When cubic ordered Na₀.₇₅Li₀.₂₅H (space group Pm3̄m, no. 221) is calculated with GGA-PBE (remark: doubtful: the cell and its end members may not have kept one structure), the ΔE_mix vs. Fm3̄m NaH and Fm3̄m LiH is 43.42 meV/atom.